Computed values

[GGA-PBE] MgCd₂SeTe₂ in Cm, No. 8: formation energy = -0.7 eV atom⁻¹
[GGA-PBE] Y6Ni16Si7 in Fm-3m: formation energy = -0.7 eV atom⁻¹
[GGA-PBE] HfSnO4 in P-4m2: formation energy = -2.4 eV atom⁻¹
[GGA-PBEsol] Pt₅SnSi in P4/mmm, No. 123 (remark: doubtful: it includes the strain energy of another functional's geometry): formation energy = -0.5 eV atom⁻¹
[LAK] SiCO₄ in Cc, No. 9 (remark: doubtful: it includes the strain energy of another functional's geometry): formation energy = -2.0 eV atom⁻¹
[GGA-PBE] Zr₂CoAsP in P6₃/mmc, No. 194: formation energy = -1.1 eV atom⁻¹
[DFT-LDA] ordered Si₀.₅Ge₀.₅ in Imm2, No. 44: formation energy = 0.0 eV atom⁻¹
[PET-OMAD-S (machine-learned potential)] LiAlPI in R3m: formation energy = -0.2 eV atom⁻¹
[PBE+D3(BJ)] MnSnH₃ in Cmcm, No. 63: formation energy = 0.2 eV atom⁻¹
[GGA-PBE] HfGeSn₂O₈ in Pmm2, No. 25 (remark: doubtful: it includes the strain energy of another functional's geometry): formation energy = -1.8 eV atom⁻¹
[PET-OMAD-S (machine-learned potential)] Sn₉C in Cm, No. 8: formation energy = 0.3 eV atom⁻¹
[r²SCAN+rVV10] ReAsF in P-6m2, No. 187 (remark: doubtful: it includes the strain energy of another functional's geometry): formation energy = -0.2 eV atom⁻¹
[PBE+D3(BJ)] ordered AlSe₀.₆₂₅S₀.₃₇₅ in P3m1, No. 156: formation energy = -0.7 eV atom⁻¹
[GGA-PBEsol] CrPt₂CoO₄ in C2/m, No. 12 (remark: doubtful): formation energy = -1.2 eV atom⁻¹
[PET-OMAD-S (machine-learned potential)] K₄TiSe₄ in P-43m, No. 215: formation energy = -1.2 eV atom⁻¹
[MACE-MPA-0 (machine-learned potential)] La₄Hf₃O₁₂ in R-3, No. 148: formation energy = -3.7 eV atom⁻¹